Computed values

At the MACE-MPA-0 (machine-learned potential) level, tetragonal Y3Pt2Zn in P4/mmm (with the lattice vectors of Y3Co2Zn) (remark: without LO-TO splitting) shows an ω_max(Γ) of 176 cm⁻¹.